PbVO2 (#166), uniaxial [1-100] strain of +3%, laterally clamped; CHGNet 0.3.0 (machine-learned potential); lowest Γ-point phonon frequency excluding acoustic modes (imaginary reported as negative) -46.80 cm⁻¹